Compound, Space group, System, Functional, Result
Ga3AlN4, I-42m, (102) surface, r2SCAN, ionization energy 5.93 eV
Gd2MgGeO6, P21/c, -, r2SCAN, density 7.53 g/cm³; energy above competing phases -9 meV/atom; cohesive energy 6.15 eV/atom
CeN₂Th, "R3̄m, No. 166", -, r2SCAN, energy of formation -1.72 eV/atom
As₄Ge₃Hf₆Pt₇, "R3, No. 146", -, PBEsol, shear modulus 49 GPa; Young's modulus 132 GPa
inverse trirutile Cr₂O₆W(001), -, slab: large, the study of adsorption in HSE06+D4 (starting from r²SCAN's structures), adsorption energy of OH by HSE06+D4 0.21 eV
Ag₂F₃₀Hg₄Ni₃, "R3̄, No. 148", -, r²SCAN with spin-orbit coupling, spin splitting at the valence edge in r2SCAN 0.000 meV; linear coefficient of the valence edge's spin splitting in r2SCAN 0.00 eV Å; share of Rashba's pattern in the valence edge's spins in r2SCAN 0.00 %; spin splitting at the conduction edge in r2SCAN 0.000 meV; linear coefficient of the conduction edge's spin splitting in r2SCAN 0.00 eV Å
CoIr₂(0001), "P6₃/mmc, No. 194", slab: large, r2SCAN, adsorption energy of F by r2SCAN 0.50 eV
AlCr₂O₆(101), "P4₂/mnm, No. 136", -, r2SCAN, surface energy 0.32 J/m2
CuO₂₄Zn₂₃, "Cmmm, No. 65", -, r²SCANh, energy of formation -1.53 eV/atom
Ga₂Ni₅Zn₆(321), "I4̄3m, No. 217", treated as non-magnetic, r2SCAN, surface energy 1.58 J/m2
BiO₄Y, "P4/nbm, No. 125", -, HSE06, calculated band gap 2.53 eV
La₇Ni₈O₃₂Zr, "P1, No. 1", -, "a learned potential, on a structure that the potential relaxed and DFT didn't", "volume by a learned potential, on a structure that it relaxed and DFT didn't 12.30 Å³ per atom; formation energy by a learned potential, on a structure that it relaxed and DFT didn't -1.910 eV per atom; energy above rivals by a learned potential, on a structure that it relaxed and DFT didn't 222 meV per atom"
LiMo₁₆O₅₆TcZn₆, "P1, No. 1", -, r2SCAN, energy of formation -1.96 eV/atom
Rb₃PO₄ (rubidium orthophosphate), "Pmmn, No. 59", -, r2SCAN, density 3.89 g/cm³; energy above competing phases 16 meV/atom; cohesive energy 4.46 eV/atom
L12 Ag₃Mg(111), "Pm3̄m, No. 221", -, r2SCAN, work function 4.29 eV
Ag₁₅F₁₂I₂Mo, "C2/m, No. 12", -, r2SCAN, energy of formation -0.88 eV/atom